DFT results

Zr2Si (I4/mcm)
functional: OFR2
density of electronic states g(E) within roughly 0.2 eV on either side of the Fermi level: 0.483 states/eV per atom

Sc4TiCd5 (P4/mmm), +0.5% isotropic strain within the (110) plane
functional: DFT (PBEsol)
density of electronic states g(E) within roughly 0.2 eV on either side of the Fermi level: 1.099 states/eV per atom
spin polarization near the Fermi level: -2.63 %
largest single-site spin moment (m_max): 0.399 μB
energy difference ΔE with respect to the unstrained lattice: 0.525 meV per atom
mean in-plane normal stress in the tension-positive convention: 0.821 GPa

Sr2IrCd2 (C2/m)
functional: DFT (r2SCAN)
density of electronic states g(E) within roughly 0.2 eV on either side of the Fermi level: 0.447 states/eV per atom

Hf2Pd3Si4 (P-3m1), on the lattice of Hf2Ni3Si4
functional: N12
density of electronic states g(E) within roughly 0.2 eV on either side of the Fermi level: 0.329 states/eV per atom

Sc3HfN4 (Cmmm)
functional: hybrid DFT (HSE06)
density of electronic states g(E) within roughly 0.2 eV on either side of the Fermi level: 0.115 states/eV per atom

Cu2SiTe4 (I-42m)
functional: SOGGA
density of electronic states g(E) within roughly 0.2 eV on either side of the Fermi level: 0.562 states/eV per atom

Ti2Ni2Au (P4/mbm)
functional: AM05
density of electronic states g(E) within roughly 0.2 eV on either side of the Fermi level: 0.634 states/eV per atom

CoCuAuAgSn4 (Cm)
functional: DFT (r2SCAN)
density of electronic states g(E) within roughly 0.2 eV on either side of the Fermi level: 0.402 states/eV per atom
spin polarization near the Fermi level: -14.93 %
largest single-site spin moment (m_max): 0.802 μB

LaLi3Al2 (P6/mmm), uniaxial ε_[11-20] = +1%, ε⊥ = 0
functional: DFT-LDA
remark: doubtful: the cells may differ in a second way, such as a distortion that only some of them made, so their differences needn't come from the stated change
density of electronic states g(E) within roughly 0.2 eV on either side of the Fermi level: 0.751 states/eV per atom

Ba3Pd2Cd2 (Immm), lattice fixed to that of Ba3Pd2Zn2
functional: DFT (PBEsol)
density of electronic states g(E) within roughly 0.2 eV on either side of the Fermi level: 0.519 states/eV per atom

Ti2Pt2In (P4/mbm)
functional: OFR2
density of electronic states g(E) within roughly 0.2 eV on either side of the Fermi level: 0.705 states/eV per atom

Ti5Pb (Cmmm)
functional: r2SCAN+SOC
density of electronic states g(E) within roughly 0.2 eV on either side of the Fermi level: 1.128 states/eV per atom